First-principles data

[TM] SbFeO3 (space group Pm) (remark: not the ground state): volume per atom = 13.2 Å³/atom
[BEEF-vdW] Pt3Rh (space group Pm-3m): volume per atom = 15.5 Å³/atom
[optB88-vdW] Mo4W5 (space group P-3m1): volume per atom = 16.0 Å³/atom
[PET-MAD-S 1.6 (machine-learned potential)] SrAl (space group Cmcm): volume per atom = 33.5 Å³/atom
[BEEF-vdW] cubic double perovskite Sr2AlTaO6, -2.4% uniaxial strain along [001]: volume per atom = 12.1 Å³/atom
[r2SCAN+SOC] Y2ZnIn (space group Fm-3m), +0.5% biaxial strain in the (110) plane: volume per atom = 24.9 Å³/atom
[PET-MAD-S 1.6 (machine-learned potential)] NaC2N2Br (space group C2/m): volume per atom = 18.9 Å³/atom
[DFT (PBEsol)] NbVAu2 (space group P4/mmm), +0.75% biaxial strain in the (110) plane: volume per atom = 16.0 Å³/atom